one Rh adatom on free-standing monolayer 1H-MoS2 with one Mo replaced by Re was studied in HSE06+rVV10 on r2SCAN+rVV10 geometries (remark: the same calculation in r2SCAN+rVV10 missed its lab check), where its binding energy (at its deepest site, against the free atom, positive if bound) equals 3.55 eV, its energy relative to the free atom (at the transition state for passing through) equals 0.33 eV, its energy relative to an adatom on the pristine sheet (at its deepest site) equals -0.91 eV and its energy relative to an adatom on the pristine sheet (at the transition state for passing through) equals 2.97 eV.
Within r2SCAN+rVV10, single K atom on free-standing graphene with a C monovacancy whose 3 edge atoms are substituted by N (remark: this method missed its lab check) is found to have a binding energy (at its deepest site, against the free atom, positive if bound) of 3.49 eV, an energy relative to the free atom (at the transition state for passing through) of 4.74 eV, an energy relative to bulk K (at its deepest site) of -2.57 eV, an energy relative to bulk K (at the transition state for passing through) of 5.66 eV, an energy relative to an adatom on the pristine sheet (at its deepest site) of -2.03 eV and an energy relative to an adatom on the pristine sheet (at the transition state for passing through) of 6.20 eV.
W adatom on a free-standing 1H-NbS2 monolayer containing a single top-layer S vacancy was studied in r2SCAN+rVV10 on rev-vdW-DF2 geometries (remark: this method missed its lab check; noisy, as this method makes the sheet falsely magnetic; a lower state that displaces an atom of the sheet isn't counted), where its binding energy (at its deepest site, against the free atom, positive if bound) equals 5.98 eV and its energy relative to an adatom on the pristine sheet (at its deepest site) equals 0.39 eV.
The Al-C pair (Al on Mo's site and interstitial C) in Mo in Im-3m (108-site supercell, 2.22 Å apart, sharing 4 host neighbours, C beside 5 Mo) was studied in r2SCAN meta-GGA (remark: not checked against measurements; the interaction reaches far, so further shells and periodic images may matter), where its binding energy (positive if they attract) equals -0.287 eV.
one In adatom on freestanding monolayer h-BN with a single V_B, in-plane lattice expanded by 2% biaxially was studied in rev-vdW-DF2 on r2SCAN+rVV10 geometries (remark: the same calculation in r2SCAN+rVV10 missed its lab check), where its binding energy (at its deepest site, against the free atom, positive if bound) equals 5.83 eV and its energy relative to the free atom (at the transition state for passing through) equals -4.99 eV.
The Mn-H pair (Mn on Al's site and interstitial H) in Al in Fm-3m (108-site supercell, 1.73 Å apart, sharing 3 host neighbours, H beside 3 Al) was studied in PBEsol on rescaled r2SCAN geometries (remark: not checked against measurements; takes r2SCAN's k-mesh correction, which is too large for this functional; the functionals find different magnetic states), where its binding energy (positive if they attract) equals 0.142 eV.
unsupported defect-free monolayer hexagonal BN carrying a single selenium atom was studied in RPBE-D3(0) on r2SCAN+rVV10 geometries (remark: barely checked against measurements), where its binding energy (at its deepest site, against the free atom, positive if bound) equals 0.41 eV.
a lone W atom on free-standing trigonal-prismatic (1H) monolayer MoS2 with two O replacing the stacked S pair of one column was studied in RPBE on r2SCAN+rVV10 geometries (remark: the same calculation in r2SCAN+rVV10 missed its lab check; a lower state that displaces an atom of the sheet isn't counted), where its binding energy (at its deepest site, against the free atom, positive if bound) equals 3.88 eV and its energy relative to an adatom on the pristine sheet (at its deepest site) equals -2.57 eV.
one Sn atom on free-standing monolayer 1T-PtSe2 with one Se vacancy in the upper face was studied in r2SCAN+rVV10 (remark: this method missed its lab check; may not be converged), where its binding energy (at its deepest site, against the free atom, positive if bound) equals 4.07 eV, its energy relative to the free atom (at the transition state for passing through) equals -2.28 eV, its energy relative to bulk Sn (at its deepest site) equals -0.68 eV, its energy relative to bulk Sn (at the transition state for passing through) equals 1.11 eV, its energy relative to an adatom on the pristine sheet (at its deepest site) equals -2.45 eV and its energy relative to an adatom on the pristine sheet (at the transition state for passing through) equals -0.66 eV.
Within rev-vdW-DF2 on r2SCAN+rVV10 geometries, single K atom on free-standing ML 1T-SnS2 with a top-bottom S vacancy pair at the shortest possible separation (remark: the same calculation in r2SCAN+rVV10 missed its lab check) is found to have a binding energy (at its deepest site, against the free atom, positive if bound) of 2.60 eV and an energy relative to an adatom on the pristine sheet (at its deepest site) of 0.05 eV.
Within rev-vdW-DF2 on r2SCAN+rVV10 geometries, single Sb atom on freestanding monolayer h-BN with a tetravacancy (one N and its three nearest neighbours missing) (remark: the same calculation in r2SCAN+rVV10 missed its lab check) is found to have a binding energy (at its deepest site, against the free atom, positive if bound) of 5.80 eV and an energy relative to an adatom on the pristine sheet (at its deepest site) of -5.63 eV.
one Ru atom on free-standing pristine monolayer 1H-MoS2, at 4% biaxial tension was studied in r2SCAN+rVV10 (remark: this method missed its lab check), where its binding energy (at its deepest site, against the free atom, positive if bound) equals 3.20 eV, its energy relative to the free atom (at the transition state for passing through) equals -1.93 eV, its energy relative to bulk Ru (at its deepest site) equals 3.47 eV and its energy relative to bulk Ru (at the transition state for passing through) equals 4.74 eV.
Interstitial C paired with Mn substituting for Cu in cubic Cu in Fm-3m, cubic (108-atom host supercell) was studied in r2SCAN meta-GGA (remark: not checked against measurements), where its binding energy (of the most stable configuration found, positive if they attract) equals 0.386 eV.
K adatom on a free-standing 1H-TaS2 monolayer containing a single top-layer S vacancy was studied in r2SCAN+rVV10 on rev-vdW-DF2 geometries (remark: this method missed its lab check; noisy, as this method makes the sheet falsely magnetic; a site away from the opening is lower), where its binding energy (at its deepest site, against the free atom, positive if bound) equals 3.33 eV and its energy relative to an adatom on the pristine sheet (at its deepest site) equals 0.18 eV.
Within RPBE on r2SCAN+rVV10 geometries, one Au atom on suspended graphene with a C mono-vacancy under 4% tensile biaxial strain (remark: the same calculation in r2SCAN+rVV10 missed its lab check) is found to have a binding energy (at its deepest site, against the free atom, positive if bound) of 2.64 eV, an energy relative to the free atom (at the transition state for passing through) of -1.11 eV, an energy relative to an adatom on the pristine sheet (at its deepest site) of -2.80 eV and an energy relative to an adatom on the pristine sheet (at the transition state for passing through) of -1.27 eV.
Within HSE06+rVV10 on r2SCAN+rVV10 geometries, one Cr atom on a perfect, vacancy-free 1T-TiS2 ML sheet (freestanding) (remark: the same calculation in r2SCAN+rVV10 missed its lab check) is found to have a binding energy (at its deepest site, against the free atom, positive if bound) of 2.73 eV and an energy relative to the free atom (at the transition state for passing through) of -0.60 eV.
single Ag atom on unsupported 1H-phase MoS2 monolayer with one Mo atom removed was studied in HSE06+rVV10 on r2SCAN+rVV10 geometries (remark: the same calculation in r2SCAN+rVV10 missed its lab check), where its binding energy (at its deepest site, against the free atom, positive if bound) equals 3.89 eV, its energy relative to the free atom (at the transition state for passing through) equals -3.87 eV, its energy relative to an adatom on the pristine sheet (at its deepest site) equals -3.17 eV and its energy relative to an adatom on the pristine sheet (at the transition state for passing through) equals -3.15 eV.
one Pt atom on defect-free freestanding single-layer InSe was studied in RPBE on r2SCAN+rVV10 geometries (remark: the same calculation in r2SCAN+rVV10 missed its lab check), where its binding energy (at its deepest site, against the free atom, positive if bound) equals 4.53 eV and its energy relative to the free atom (at the transition state for passing through) equals -2.49 eV.
Within r2SCAN+rVV10, one K atom on free-standing monolayer 1H-MoTe2 with two Te vacancies, one in each face and as close as they can be (remark: this method missed its lab check) is found to have a binding energy (at its deepest site, against the free atom, positive if bound) of 2.49 eV, an energy relative to bulk K (at its deepest site) of -1.57 eV and an energy relative to an adatom on the pristine sheet (at its deepest site) of -0.98 eV.
Within r2SCAN+rVV10, 1T-HfSe2 monolayer, free-standing, with one top-side Se point vacancy and one Li atom (remark: this method missed its lab check; a site away from the opening is lower) is found to have a binding energy (at its deepest site, against the free atom, positive if bound) of 2.44 eV, an energy relative to bulk Li (at its deepest site) of -0.82 eV and an energy relative to an adatom on the pristine sheet (at its deepest site) of 0.25 eV.
a single Pd atom on free-standing graphene with a six-atom hole (one ring) was studied in RPBE on r2SCAN+rVV10 geometries (remark: the same calculation in r2SCAN+rVV10 missed its lab check), where its binding energy (at its deepest site, against the free atom, positive if bound) equals 5.96 eV and its energy relative to an adatom on the pristine sheet (at its deepest site) equals -5.30 eV.
Within RPBE on r2SCAN+rVV10 geometries, Ta single atom on pristine 1H-phase WSe2 monolayer, free-standing (remark: the same calculation in r2SCAN+rVV10 missed its lab check; a lower state that displaces an atom of the sheet isn't counted) is found to have a binding energy (at its deepest site, against the free atom, positive if bound) of 1.90 eV.
Within r2SCAN+rVV10, single Fe atom on freestanding pristine graphene (remark: this method missed its lab check) is found to have a binding energy (at its deepest site, against the free atom, positive if bound) of 0.66 eV, an energy relative to the free atom (at the transition state for passing through) of 6.68 eV, an energy relative to bulk Fe (at its deepest site) of 4.22 eV and an energy relative to bulk Fe (at the transition state for passing through) of 11.57 eV.
Within r2SCAN+rVV10, one F atom on free-standing monolayer h-BN with a divacancy (remark: barely checked against measurements) is found to have a binding energy (at its deepest site, against the free atom, positive if bound) of 6.79 eV, an energy relative to ½ F2 (at its deepest site) of -5.95 eV and an energy relative to an adatom on the pristine sheet (at its deepest site) of -5.16 eV.
Within rev-vdW-DF2, Co adatom on a free-standing 1H-NbS2 monolayer containing a single top-layer S vacancy (remark: the same calculation in r2SCAN+rVV10 missed its lab check) is found to have a binding energy (at its deepest site, against the free atom, positive if bound) of 4.54 eV, an energy relative to the free atom (at the transition state for passing through) of -2.92 eV, an energy relative to bulk Co (at its deepest site) of 0.63 eV, an energy relative to bulk Co (at the transition state for passing through) of 2.25 eV, an energy relative to an adatom on the pristine sheet (at its deepest site) of 0.06 eV and an energy relative to an adatom on the pristine sheet (at the transition state for passing through) of 1.68 eV.
single Co atom on free-standing ML 1T-PtS2 with a top-bottom S vacancy pair at the shortest possible separation was studied in RPBE on r2SCAN+rVV10 geometries (remark: the same calculation in r2SCAN+rVV10 missed its lab check; the empty opening is metastable; a lower state that displaces an atom of the sheet isn't counted), where its binding energy (at its deepest site, against the free atom, positive if bound) equals 3.24 eV and its energy relative to an adatom on the pristine sheet (at its deepest site) equals -1.51 eV.
one lithium atom on a free-standing graphene sheet with a double-vacancy defect was studied in RPBE on r2SCAN+rVV10 geometries (remark: the same calculation in r2SCAN+rVV10 missed its lab check), where its binding energy (at its deepest site, against the free atom, positive if bound) equals 2.04 eV, its energy relative to the free atom (at the transition state for passing through) equals -0.53 eV, its energy relative to an adatom on the pristine sheet (at its deepest site) equals -1.01 eV and its energy relative to an adatom on the pristine sheet (at the transition state for passing through) equals 0.50 eV.
Within r2SCAN+rVV10, Sb adatom on a free-standing 1H-MoTe2 monolayer containing a single top-layer Te vacancy (remark: this method missed its lab check) is found to have a binding energy (at its deepest site, against the free atom, positive if bound) of 4.06 eV, an energy relative to the free atom (at the transition state for passing through) of 1.50 eV, an energy relative to bulk Sb (at its deepest site) of -1.27 eV, an energy relative to bulk Sb (at the transition state for passing through) of 4.29 eV, an energy relative to an adatom on the pristine sheet (at its deepest site) of -3.66 eV and an energy relative to an adatom on the pristine sheet (at the transition state for passing through) of 1.91 eV.
Within HSE06+rVV10 on r2SCAN+rVV10 geometries, one Cs atom on free-standing pristine monolayer 1H-MoTe2 (remark: the same calculation in r2SCAN+rVV10 missed its lab check) is found to have a binding energy (at its deepest site, against the free atom, positive if bound) of 1.83 eV and an energy relative to the free atom (at the transition state for passing through) of 4.89 eV.
one Ta adatom on free-standing monolayer 1T-PtSe2 with one Pt vacancy was studied in RPBE on r2SCAN+rVV10 geometries (remark: the same calculation in r2SCAN+rVV10 missed its lab check; the atom pulls one of the sheet's from its place; a much deeper state that heals the lattice may be missing), where its binding energy (at its deepest site, against the free atom, positive if bound) equals 10.83 eV.
Within RPBE on r2SCAN+rVV10 geometries, one Ti atom on a perfect, vacancy-free 1T-ZrS2 ML sheet (freestanding) (remark: the same calculation in r2SCAN+rVV10 missed its lab check; may not be converged) is found to have a binding energy (at its deepest site, against the free atom, positive if bound) of 4.59 eV and an energy relative to the free atom (at the transition state for passing through) of -2.11 eV.
a single Cd adatom on free-standing monolayer h-BN with a six-atom ring vacancy was studied in r2SCAN+rVV10 (remark: this method missed its lab check), where its binding energy (at its deepest site, against the free atom, positive if bound) equals 2.39 eV, its energy relative to bulk Cd (at its deepest site) equals -1.07 eV and its energy relative to an adatom on the pristine sheet (at its deepest site) equals -2.22 eV.